DFT results

HgSnAs2 (P-4m2) | HSE06 | computed band gap E_g 0.00 eV
orthorhombic CsAlTiO4 (Pna21, #33) | derived from the study of a defect (r²SCAN, against HSE06's band edges), and from the study of self-trapping (r²SCAN, with the carrier's self-interaction removed) | energy cost of replacing a hole with a proton -1.62 eV
rhombohedral Li7NiSn3(11-20) (R3m, #160) | r2SCAN (remark: on (11−20), next to Ni) | E_TS for H2 dissociation in r2SCAN -0.43 eV | r2SCAN final-state (FS) energy of H2 split into neighbouring adsorbates -0.77 eV
hexagonal B2S3 (boron trisulfide) (P-62c, #190) | optB86b-vdW | net spin moment 0.00 μ_B/atom
tetragonal barium metatitanate | r2SCAN | ρ_calc 5.97 g/cm³ | energy relative to competing phases -38 meV/atom | atomisation energy per atom 6.44 eV per atom; vs experiment: density = 6.02 g/cm³ (tetragonal, calculated from crystal structure)
Ni5Zn6Ga2 (I-43m) | r2SCAN | net spin moment 0.00 μ_B/atom
monoclinic LiAgZnGeS4 (Pc, #7) | HSE06 | computed band gap E_g 3.13 eV
orthorhombic Hg2CdTe2S(010) (Cmc21, #36) | r²SCAN+rVV10 | specific surface energy 0.30 J m-2
tetragonal SrHfN2 (P4/nmm, #129), neutral vacancy on the N sublattice, N-rich chemical potentials | r2SCAN | defect formation enthalpy ΔH_f 3.91 eV
rhombohedral Sn2TeSe (R3m, #160) | r²SCAN+rVV10 | volume 29.4 Å³ per atom
cubic CaCu5V2O12 (Pn-3, #201) | r2SCAN | volume 9.6 Å³ per atom
Cs3ErAs2 (Ia-3) | r2SCAN | ρ_calc 5.11 g/cm³ | energy relative to competing phases 109 meV/atom
BiOF (Pbcm) | HSE06 | computed minimum direct energy gap 4.46 eV; vs experiment: BiOF (P4/nmm): band gap = 3.4 eV
tetragonal Ir2GaAl(111) (P4/mmm, #123), sites: 2 | the study of adsorption in the RPA (on RPBE's orbitals and structures) | E_top − E_other for CO (RPA, most favorable other site) -0.59 eV
BiScSnO6 (P42nm) | r²SCAN+rVV10 | compression modulus 183 GPa
rhombohedral Ga4Te3S (R3m, #160) | optB86b-vdW | net spin moment 0.00 μ_B/atom
orthorhombic Li3I2Br (Cmc21, #36) | r²SCAN+rVV10 | net spin moment 0.00 μ_B/atom
orthorhombic Si8O17 (Pmm2, #25) | HSE06 | computed band gap E_g 3.20 eV
monoclinic CaGaF5 (C2/c, #15) | r²SCAN+rVV10 | volume 13.8 Å³ per atom
cubic Zn4Be3Si3O12S (P-43n, #218) | r2SCAN | ΔE_f -2.52 eV per atom
monoclinic ZnGaAl2SiN5(101) (P21, #4) | r2SCAN | specific surface energy 1.91 J m-2
trigonal AgSb2Se6(10-11) (P-31m, #162) | r²SCAN+rVV10 | specific surface energy 0.27 J m-2
triclinic LiCu7Mo3O16(ClO4) (P1, #1) | HSE06 | ΔE_f -1.11 eV per atom
Rb2CaHfO4 (P2/c), (10-1) surface | band alignment in G0W0 (on r²SCAN's bands) | G₀W₀ ionization energy (IE) of the lowest-energy facet 5.28 eV | electron affinity χ at the G_0W_0 level -0.89 eV
orthorhombic Pd5Au4Al(131) (Cmmm, #65) | PBEsol | specific surface energy 1.49 J m-2
monoclinic Ba4Tb8Rh12Ir11 (P2/m, #10) | r2SCAN | volume 19.1 Å³ per atom
monoclinic BaAl2ZrO6 (C2/c, #15) | r2SCAN | compression modulus 131 GPa
monoclinic Sr4BiO7 (P21, #4) | r²SCAN+rVV10 (remark: the magnetic order is undecided) | net spin moment 0.08 μ_B/atom
Be49C17N10 (F-43m) | r2SCAN | volume 6.7 Å³ per atom
tetragonal Sr6MgFe2WO14 (P4/n, #85) | r2SCAN (remark: the magnetic order is undecided) | net spin moment 0.33 μ_B/atom
LiAlC (Fddd) | DD-r²SCANH | excess of the smallest direct bandgap over the fundamental bandgap at the DD-r2SCANH level 0.00 eV
trigonal LiB3N (P-3m1, #164) | r²SCANh | net spin moment 0.00 μ_B/atom